Simulation summary

α-cristobalite SiO2(101) with 4.9 single Si-OH groups per nm², reaction O-H* + SiMe3(OEt) → O-SiMe3* + EtOH (first ligand exchange), 1.63 nm² simulation cell by r²SCAN+rVV10 -> zero-point correction to the activation barrier (from the adsorbed state) 0.03 eV, zero-point correction to the transition-state energy (relative to the separated reactants) 0.06 eV, zero-point correction to the adsorption energy before reaction 0.03 eV, zero-point correction to the reaction energy (from the separated reactants to the separated products) 0.02 eV
clean Si(001)-2×1, reaction GeH3Cl(g) → GeH3* + Cl* (dissociative adsorption; the two halves go to facing atoms of two dimer rows) at whichever two nearby dimer atoms give the lowest path (bare Si and bare Si), 2.36 nm² cell by r²SCAN+rVV10 (remark: the saddle may be that of another motion) -> zero-point correction to the activation barrier (from the adsorbed state) 0.00 eV, zero-point correction to the transition-state energy (relative to the separated reactants) 0.02 eV
strained Si0.5Ge0.5(001)-(2×1):H, lattice-matched in plane to Si (−2.0%), with the reaction site excluded from the H coverage, reaction Cl* + H* → HCl(g) (recombinative desorption) at the two atoms of one dimer (Ge-Cl and Ge-H), 2.36 nm² simulation cell by r²SCAN+rVV10 (remark: one random arrangement of the alloy) -> zero-point correction to the activation barrier -0.06 eV, zero-point correction to the reaction energy (to the separated products) -0.06 eV